compound; space group; theory; computed band gap [eV]
SrLaNO; R3m; AM05; 1.59